Simulation summary

RPBE//r2SCAN+rVV10 run on MgCl2(10-14), reaction Mg(acac)* + Cl* + Hacac(g) → Mg(acac)2* + HCl(g) at a top Mg atom (originally bonded to 5 Cl), 1.56 nm² cell (remark: not checked against measurements) finished: ΔE of ligand uptake = 0.62 eV
RPBE//r2SCAN+rVV10 run on bare r-SnO2(110) (r = rutile), reaction Sn* + H(Me2amd)(g) → Sn(Me2amd)* + H* (on O) (Me2amd = N,N'-dimethylacetamidinate) at a top Sn atom (originally bonded to 5 O), 1.29 nm² cell (remark: not checked against measurements; sensitive to the slab's thickness) finished: ΔE of ligand uptake = -1.35 eV